{"formula": "amorphous In-Zn oxide (In:Zn = 1:2)", "case": "In atom (with a share of the trapped electrons; neighbours O at 2.10, 2.14 and 2.15 Å; nearest metal Zn at 2.64 Å; 2.72 Å from the defect) at interstitial H (charge -1; as a hydroxyl; nearest metals Zn at 2.2 Å, Zn at 2.4 Å, Zn at 2.5 Å, In at 2.7 Å and In at 2.7 Å)", "xc": "HSE06 on r²SCAN geometries", "remark": "such values missed their lab check, which had only other elements; a learned potential made the glass; metals trap two of the electrons, and in HSE06 such forms are almost never as stable as charge +1; includes a lasting rearrangement of the glass", "¹¹⁵In quadrupolar coupling constant C_Q [MHz]": -197, "electric-field-gradient (EFG) asymmetry η": 0.34}
{"formula": "reduced-density amorphous InGaZnO4 (ρ = 5.53 g cm⁻³)", "case": "O atom (neighbours Ga at 1.87 Å (which has 4 O), Ga at 1.91 Å (4 O), Ga at 2.01 Å (4 O); 2.73 Å from the defect) at an O vacancy with one H 2.6 Å away (charge 0; as H on metal; the missing O was bonded to 1 Ga and 3 Zn; the metals nearest to the vacant site are Ga at 2.0 Å, Zn at 2.3 Å, Zn at 2.6 Å, Zn at 2.8 Å and Zn at 3.3 Å)", "xc": "LAK on r²SCAN geometries", "remark": "not checked against measurements; a learned potential made the glass; the structure isn't a minimum in HSE06; it may ionize in a larger cell; this form is never the stable one in HSE06", "¹⁷O Fermi contact term [MHz]": -84.2, "¹⁷O hyperfine tensor eigenvalue closest to zero [MHz]": -77.4, "principal ¹⁷O hyperfine coupling constant of intermediate magnitude [MHz]": -78.0, "largest-magnitude principal value of the ¹⁷O hyperfine tensor [MHz]": -97.1}
{"formula": "SnS-type monolayer of Si2STe (Si and S above, Si and Te below)", "case": "lowest structure found in 2×2 supercell search, polar lattice, SG P1", "xc": "r²SCAN+rVV10", "remark": "not checked against measurements; only roughly relaxed, and may have returned to the polar or another known form", "magnitude of ΔV across it [V]": 0.60, "vertical centre-to-centre distance between the highest and lowest atoms [angstrom]": 4.40}
{"formula": "bixbyite indium sesquioxide", "case": "defect pair of an O self-interstitial and a H interstitial, total magnetic moment 1 μB for q = +2 and 0 μB for q = +1, metastable configuration at q = +1", "xc": "HISS + one-dimensional multiphonon theory with HSE06 coupling", "remark": "the pair isn't bound at some charges; other routes probably dominate; such values missed their lab check badly, and real capture can be far faster", "σ_n (direct multiphonon, 300 K, q = +2) [cm²]": 1e-15}
{"formula": "wurtzite GaN", "sg": "P63mc", "case": "Ta on Ga's site, charge +1, spin 1/2, about Cs symmetry, nucleus: Ga with 4 N at 1.92 to 1.96 Å, 3.27 Å from the atom with the most spin, mean of 2 alike", "xc": "HSE", "e²qQ/h for ⁶⁹Ga [MHz]": 11.8, "EFG asymmetry (V_xx − V_yy)/V_zz": 0.61, "N↑ − N↓ in the atom's Voronoi cell [electrons]": 0.013, "N_s↑ − N_s↓ in the atom's PAW sphere [electrons]": 0.007, "atomic p spin population ρ_p (PAW sphere) [electrons]": 0.008}
{"formula": "amorphous In-Zn-O with In:Zn = 5:1", "case": "In atom (bonded to 5 O; to 6 O without the defect; 3.11 Å from the defect) at interstitial H (charge -1; as a hydroxyl; nearest metals Zn at 2.5 Å, In at 2.7 Å, In at 2.9 Å, In at 2.9 Å and In at 3.1 Å)", "xc": "HSE06 on r²SCAN geometries", "remark": "such values missed their lab check, which had only other elements; a learned potential made the glass; it may ionize in a larger cell; metals trap two of the electrons, and in HSE06 such forms are almost never as stable as charge +1; includes a lasting rearrangement of the glass", "¹¹⁵In quadrupolar coupling constant C_Q [MHz]": -275}
{"formula": "a free-standing (001) film of 6 cation layers cut from polar orthorhombic (Pca21) ZrO2", "case": "polar axis c, with 1 × (NH2⁻ added on the positive face and H⁺ added on the negative face) per 27 Å² cell", "xc": "PBEsol on r²SCAN+rVV10 geometries", "remark": "not checked against measurements; rough, as the bare film leaves this phase", "ΔE per surface charge pair added by NH3 uptake, vs. the bare slab (negative if favorable) [eV]": -0.192}
{"formula": "GeH4 on a Si(100)-(2×1) slab whose dimers each hold one NH2 and one H, with all NH2 on the same side of the row", "case": "non-dissociative adsorption, θ = 0.85 nm⁻²", "xc": "r²SCAN+rVV10", "surface preparation energy (distortion to the adsorption geometry) [eV]": 0.01, "ΔE_def of the adsorbate [eV]": 0.00, "interaction energy of the deformed adsorbate and surface [eV]": -0.20, "ΔE_c,nl on adsorption (nonlocal dispersion term) [eV]": -0.15, "ΔE_ZPE on adsorption [eV]": 0.03, "highest harmonic wavenumber of the adsorbate [1/cm]": 2179}
{"formula": "bare (110) surface of rutile GeO2", "case": "etch step *GeF + HF(g) → *GeF-F + H (on 1 O) (HF splitting its H-F bond; once the site has reacted with 1 HF), periodic slab with a lateral area of 1.07 nm²", "xc": "RPBE//r²SCAN+rVV10", "remark": "not checked against measurements; sensitive to the slab's thickness", "energy of adsorption before reaction (negative = favourable) [eV]": -0.25}
{"formula": "gas-phase dissociation La(NH2)(NMe2)2⁻ → La(NMe2)2⁻ + NH2", "xc": "ωB97M-V//ωB97X-D3(BJ)", "remark": "not checked against measurements", "dissociation energy at 0 K [eV]": 3.65}
{"formula": "tungsten(IV) selenide", "case": "Se knock-on, 2H, PKA with 3 W neighbours, 150 atoms, T = 0 K, r2SCAN+rVV10 lattice, ≈3° from the reverse of one bond vector, 98° from the closest bond vector, θ_c = 133°, passing 2.3 Å from the Se atom 3.0 Å ahead", "xc": "r²SCAN molecular dynamics", "remark": "not checked against measurements", "threshold displacement energy for any permanent damage [eV]": 10.4, "threshold displacement energy for Frenkel pair formation (not necessarily involving the struck atom) [eV]": 10.4}
{"formula": "hafnium zirconate", "sg": "Pc", "case": "Co dopant on a Hf site, polar orthorhombic phase, Hf and Zr in alternate (001) planes, charge -2, spin 3/2, about C1 symmetry, nucleus: Co with 6 O at 2.08 to 2.28 Å, part of the defect and with the most spin", "xc": "DD-PBE0 on HSE06 geometries", "remark": "transition-metal guests' couplings missed their lab check; the orbital term is left out, and may be large", "⁵⁹Co isotropic hyperfine parameter a [MHz]": -163, "anisotropic ⁵⁹Co hyperfine parameter b (A∥ = a + 2b) [MHz]": -9.61}